Calculated properties

- Ag in Fm-3m, free-standing 1.19 nm thick (111) film, 5 atomic layers, with 6.9 O atoms/nm² adsorbed in an ordered layer on the top face, 300 K, current along [1-21]: RPBE on rescaled r2SCAN geometries (remark: not checked against measurements) ballistic conductance per unit width 9.97 G₀/nm, ballistic conductance per unit cross-sectional area 0.636 ×10¹⁵ S/m², bulk-normalized ballistic conductance per area 0.766, (σ/τ)/(σ/τ)_bulk at equal constant τ 0.547, majority-spin fraction of the ballistic conductance 54 %, ballistic conductance normalized to the clean-film value in the same crystallographic direction 0.761